Simulation summary

Neutral Va_As in icosahedral boron arsenide (B6As) (in the arsenic-rich limit, using a cell of 56 atoms) was studied in revTPSS (remark: doubtful: it includes the strain energy of another functional's geometry), where its E_form equals 5.67 eV.